Calculations on zinc-site manganese (Mn_Zn) in ZnInGaO₄ (indium gallium zinc oxide) (space group #160) (ordered approximant, 1e20 defects/cc, each with charge +3 and 2 unpaired e⁻, excl. free-carrier scattering, directional avg.) with r²SCAN + T-matrix and Boltzmann transport (remark: this method missed its lab check on dopants that give free carriers; the defect's scattering is probably a little low; leaves out scattering by the defect's spin or reorientation; the real, disordered material conducts heat much less well; probably a little high, from the phonon mesh) yield a κL reduction at room temperature of 33 % and a 300 K thermal resistivity rise due to defects of 21 m K/kW.
With PBEsol (partly with r²SCAN force constants) + T-matrix and Boltzmann transport, we obtain for indium-site hafnium (Hf_In) in wurtzite indium nitride (space group #186) (defects of charge +1 at 1×10²⁰ cm⁻³, no scattering by free electrons or holes, mean over crystal directions) (remark: the same calculation in r2SCAN missed its lab check on dopants that give free carriers; the defect's scattering is probably a little low; the host's gap nearly or wholly closes in this functional) a κL reduction at room temperature of 21 % and a 300 K thermal resistivity rise due to defects of 2.4 m K/kW.
Calculations on aluminum-site iron (Fe_Al) in zincblende aluminum phosphide (space group #216) (neutral defect with 5 unpaired electrons, concentration 1 × 10²⁰ cm⁻³) with PBEsol (partly with r²SCAN force constants) + T-matrix and Boltzmann transport (remark: the same calculation in r2SCAN missed its lab check; leaves out scattering by the defect's spin or reorientation) yield a κL reduction at room temperature of 35 % and a 300 K thermal resistivity rise due to defects of 6.5 m K/kW.
With r²SCAN + T-matrix and Boltzmann transport, we obtain for silicon-site manganese (Mn_Si) in 3C-silicon carbide (space group #216) (neutral defect with 3 unpaired electrons, concentration 1 × 10²⁰ cm⁻³) (remark: this method missed its lab check; leaves out scattering by the defect's spin or reorientation; rough, as its electronic state depends on the k-points; rough, as an atom is too loosely held to be harmonic; sensitive to a small gap between the defect's levels) a κL reduction at room temperature of 84 % and a 300 K thermal resistivity rise due to defects of 11 m K/kW.
With PBEsol (partly with r²SCAN force constants) + T-matrix and Boltzmann transport, we obtain for interstitial As in zinc-blende BP (space group F-43m) (charge +1, no free-carrier scattering, 1e20 defects/cm³) (remark: the same calculation in r2SCAN missed its lab check on dopants that give free carriers; from a small supercell, whose images affect the defect strongly) a κL reduction at room temperature of 75 % and a 300 K thermal resistivity rise due to defects of 6.1 m K/kW.
With r²SCAN + T-matrix and Boltzmann transport, we obtain for indium-site nickel (Ni_In) in cubic indium arsenide (space group #216) (neutral defect with 3 unpaired electrons, concentration 1 × 10²⁰ cm⁻³) (remark: this method missed its lab check; leaves out scattering by the defect's spin or reorientation; the change in the bonds probably reaches beyond the atoms calculated; the host's gap nearly or wholly closes in this functional) a κL reduction at room temperature of 30 % and a 300 K thermal resistivity rise due to defects of 18 m K/kW.
Calculations on gallium-site tantalum (Ta_Ga) in ZB gallium arsenide (q = +1, 1 unpaired spin, defect density 1e20 cm⁻³, without phonon-carrier scattering) with HSE06 (partly with r²SCAN force constants) + T-matrix and Boltzmann transport (remark: the same calculation in r2SCAN missed its lab check on dopants that give free carriers; the defect's scattering is probably a little low; leaves out scattering by the defect's spin or reorientation; from a small supercell, whose images affect the defect strongly; rough, as its distortion may be an artifact of one k-point; the force constants are rough) yield a κL reduction at room temperature of 52 % and a 300 K thermal resistivity rise due to defects of 23 m K/kW.